Calculated properties

Calculations on interstitial hydrogen in amorphous gallium zinc oxide (Ga:Zn = 2:1) (realization no. 1 of the 168-atom cell) with r2SCAN + transition-state theory (remark: a learned potential made the glass; not checked against measurements) yield a ratio of the proton's diffusivity to the deuteron's (at 100 °C) of 3.0, a ratio of the proton's diffusivity to the deuteron's (at 200 °C) of 2.3, a ratio of the proton's diffusivity to the deuteron's (at 300 °C) of 1.9 and a ratio of the proton's diffusivity to the deuteron's (at 400 °C) of 1.7. With r2SCAN + transition-state theory, we obtain for interstitial hydrogen in amorphous indium titanium oxide (In:Ti = 5:1) (realization no. 6 of the 155-atom cell) (remark: a learned potential made the glass; not checked against measurements) a ratio of the proton's diffusivity to the deuteron's (at 100 °C) of 2.1, a ratio of the proton's diffusivity to the deuteron's (at 200 °C) of 1.7, a ratio of the proton's diffusivity to the deuteron's (at 300 °C) of 1.6 and a ratio of the proton's diffusivity to the deuteron's (at 400 °C) of 1.5.